According to HSE, a neutral H interstitial in Pt3In (space group C2/m) (32-atom cell, In-rich) (remark: doubtful: it includes the strain energy of another functional's geometry) has an E_f of 0.12 eV.
At the HSE level, the neutral niobium vacancy (VNb) in NbMo4Pt2Cu (space group P-4m2) (32-atom cell) shows a density of electronic states g(E) within roughly 0.4 eV on either side of the Fermi level of 0.665 states/eV per atom.
At the r²SCAN level, substitutional iodine on the tellurium site (ITe) (site 2 of 2) in La8Bi3Te4Se (space group R-3m) (1 in 8) shows a length of lattice vector a of 9.219 Å, a c-axis lattice parameter of 22.55 Å, a ⟨dNN⟩ (dopant site, 6-fold coordination) of 3.325 Å and a volume change per atom of 0.118 %.
According to r²SCAN, MnRu2As (space group Fm-3m) has an average volume per atom of 13.5 A^3/atom.
At the PBEsol+SOC level, Sb substituting for Ni in Ni (space group Fm-3m) (1 in 27) shows a density of electronic states g(E) within roughly 0.4 eV on either side of the Fermi level of 1.523 states/eV per atom, a maximum site-projected spin moment of 0.628 Bohr magnetons and a largest absolute orbital contribution to an atom's magnetic moment of 0.049 Bohr magnetons.
According to HSE, Sc2HfPd3Ge3 (space group Amm2) has a theoretical VBM–CBM gap of 0.00 eV.
According to PET-OMat-S+D3(BJ) (machine-learned potential), Hg3SSe2 (space group Cmc21) has a minimum optical phonon frequency ω_min at the Γ point (imaginary modes negative) of 18.45 cm-1.
At the r2SCAN+rVV10 level, the (010) surface of Cd4ZnS4Te (space group Imm2) (8.3 Å film) shows an electron affinity (EA) of 4.05 eV.
According to GGA-PBEsol, the (11-20) facet of RbScS2 (space group R-3m) (9.5 Å film) has a theoretical minimum direct band gap of 1.588 eV.
At the r²SCAN level, an ultrathin sheet of 2H-CdI2 (space group P-3m1) (4 layers) shows a VBM depth below vacuum of 6.60 eV.
According to r²SCAN, a neutral silicon antisite on the tin site (SiSn) in SnGeSi (space group P-3m1) (24-atom cell, from the pure elements) has an E_f of -0.21 eV.
According to r²SCAN, Cu4Cd2SiGeSe4Te4 (space group P1) has a ΔEf of -0.33 eV/atom.
According to vdW-DF2, the (100) facet of Zr2N2O (space group I4/mmm) (10.0 Å film) has a VBM depth below vacuum of 5.10 eV.
At the RS-DDH level, SrBi2HfO6 (space group R3) shows a theoretical maximum gap around the Fermi energy of 4.609 eV and a theoretical occupied-unoccupied gap of 4.609 eV.
According to GGA-PBEsol, LaPt3Sb (space group I4mm) has a minimum optical phonon frequency ω_min at the Γ point (imaginary modes negative) of 72.88 cm-1.
At the WC level, the (001) facet of WPt2 (space group Cmcm) (11.3 Å film) (remark: doubtful: it includes the strain energy of another functional's geometry) shows a specific surface energy of 2.43 J m-2.